At the PET-MAD-S 1.6 (machine-learned potential) level, In₅PBiSb₃ (R3m) shows a softest optical mode frequency at q = 0 (negative if unstable) of 25.51 cm-1.

According to PET-OMat-S (machine-learned potential), EuSiN₂ (P3m1) has a softest optical mode frequency at q = 0 (negative if unstable) of 157.2 cm-1.

According to CHGNet 0.3.0 (machine-learned potential), an atomically thin sheet of Sb₂Se₂Te has a softest optical mode frequency at q = 0 (negative if unstable) of -47.59 cm-1.

At the MACE-MPA-0 (machine-learned potential) level, La₂ScAlO₆ (P4/mmm) shows a softest optical mode frequency at q = 0 (negative if unstable) of -193.3 cm-1.

At the DFT (r2SCAN) level, Pb₄SSe₃ (P4/mmm) shows a softest optical mode frequency at q = 0 (negative if unstable) of -48.24 cm-1.

At the optB88-vdW level, 2H-WSe₂ (P6₃/mmc) (-2.4% uniaxial strain along [0001]) shows a softest optical mode frequency at q = 0 (negative if unstable) of 25.79 cm-1.

According to MACE-MPA-0+D3(BJ) (machine-learned potential), LaBiAl₂O₆ (R32) has a softest optical mode frequency at q = 0 (negative if unstable) of -97.24 cm-1.

According to DFT-PBE, wurtzite InSb (+1.6% biaxial strain in the (0001) plane) has a softest optical mode frequency at q = 0 (negative if unstable) of 30.17 cm-1.

According to MACE-MPA-0 (machine-learned potential), TiO₂ (P4₂/mnm) (on the lattice of SnO2) has a softest optical mode frequency at q = 0 (negative if unstable) of -325.2 cm-1.

According to DFT-PBEsol, TaSbO5 (Pm) has a softest optical mode frequency at q = 0 (negative if unstable) of 64.16 cm-1.

At the Stillinger-Weber (force field) level, ZnHgS₂ (P3m1) shows a softest optical mode frequency at q = 0 (negative if unstable) of 74.46 cm-1.

According to SevenNet-l3i5 (machine-learned potential), ZrTa₃Si₈ (Amm2) has a softest optical mode frequency at q = 0 (negative if unstable) of 83.08 cm-1.

According to DFT-PBEsol, BaS2 (C2/c) has a softest optical mode frequency at q = 0 (negative if unstable) of 67.99 cm-1, a mean high-frequency relative permittivity of 5.516 and a direction-averaged n(0) of 2.349.

At the PET-OMat-S (machine-learned potential) level, LaAuCoGe₂ (I4̄m2) shows a softest optical mode frequency at q = 0 (negative if unstable) of 65.26 cm-1.

At the DFT-PBE level, KYS₂ (R3̄m) shows a softest optical mode frequency at q = 0 (negative if unstable) of 100.2 cm-1.

According to DFT-PBEsol, KCdI₃ (Pm3̄m) (at 8 GPa) has a softest optical mode frequency at q = 0 (negative if unstable) of -35.11 cm-1.

According to optB88-vdW, wurtzite CdSe (P6₃mc) (+3% uniaxial strain along [0001], other dimensions held) has a softest optical mode frequency at q = 0 (negative if unstable) of 29.22 cm-1.

According to DFT-PBEsol, InScN₂ (P3m1) (+2% uniaxial strain along [1-100]) has a softest optical mode frequency at q = 0 (negative if unstable) of 123.4 cm-1 and a mean high-frequency relative permittivity of 7.020.

At the PET-OMat-S (machine-learned potential) level, PbCdSSe (R3m) shows a softest optical mode frequency at q = 0 (negative if unstable) of 22.06 cm-1.

According to PET-OMAD-S (machine-learned potential), W₂MoSe₉ (Cmmm) has a softest optical mode frequency at q = 0 (negative if unstable) of -103.4 cm-1.

According to PET-OMat-S (machine-learned potential), a sheet of Sn2STe has a softest optical mode frequency at q = 0 (negative if unstable) of -99.66 cm-1.

According to DFT-PBEsol, BaPbAsI (Pmm2) has a softest optical mode frequency at q = 0 (negative if unstable) of -30.98 cm-1.

At the PBE+D3(BJ) level, Al4TeSe2S (P3m1) (on the lattice of Ga4TeSe2S) shows a softest optical mode frequency at q = 0 (negative if unstable) of 25.97 cm-1.

According to PET-MAD-S 1.6 (machine-learned potential), a sheet of HfZrSe4 (+3% uniaxial strain along a shortest lattice vector, other dimensions held) has a softest optical mode frequency at q = 0 (negative if unstable) of 55.37 cm-1.

According to MACE-MPA-0 (machine-learned potential), AgCuAuSn (F-43m) has a softest optical mode frequency at q = 0 (negative if unstable) of 78.93 cm-1.

According to DFT-PBE, MnCoNiPb (F-43m) has a softest optical mode frequency at q = 0 (negative if unstable) of 157.2 cm-1.

According to DFT-PBEsol, TiAg (P4/nmm) has a softest optical mode frequency at q = 0 (negative if unstable) of 142.9 cm-1.

At the DFT (r2SCAN) level, wurtzite GaAs (-1.2% biaxial strain in the (0001) plane) shows a softest optical mode frequency at q = 0 (negative if unstable) of 60.54 cm-1.

At the MACE-MPA-0 (machine-learned potential) level, InAlSb₂ (P4̄m2) (-0.75% biaxial strain in the (001) plane) shows a softest optical mode frequency at q = 0 (negative if unstable) of 53.40 cm-1.

According to DFT-PBEsol, AuZnAl (F4̄3m) (on the lattice of PtZnAl) has a softest optical mode frequency at q = 0 (negative if unstable) of 181.8 cm-1.

According to DFT-PBEsol, BaSO3 (P21/m) has a softest optical mode frequency at q = 0 (negative if unstable) of 77.16 cm-1, a mean high-frequency relative permittivity of 3.231 and a direction-averaged n(0) of 1.798.

According to SevenNet-l3i5+D3(BJ) (machine-learned potential), Sn4S7Se (P3m1) has a softest optical mode frequency at q = 0 (negative if unstable) of 15.78 cm-1.